Simulation summary

crystal, space group, method, magnetic moment per atom [Bohr magnetons per atom]
orthorhombic AgCuCo2Nb2, Pmma, AM05, 0.15